Calculated properties

Formula; System; Method; Remark; Stable charge with the Fermi level at the VBM of amorphous InGa3Zn2O8 [e]; Stable charge with the Fermi level at the CBM of amorphous InGa3Zn2O8 [e]
oxygen vacancy near the a-Al2O3/a-InGa3Zn2O8 interface; d = 1.9 Å from interface 1 into a-Al2O3, first shell 2 Al / 1 Ga; TASK; "one site in one model; shallow levels aren't counted; a nearby site is lower; a lower state of another sort isn't counted; a lower structure may be missing"; 2; 0.00
missing O atom with N added, near the boundary of amorphous HfO2 on amorphous InGa3Zn2O8; 0.2 angstroms inside the HfO2 (amorphous) from interface 1; HISS; "one site in one model; shallow levels aren't counted; the passivant doesn't stay bonded at the defect; includes a wider rearrangement of the stack"; 4; -1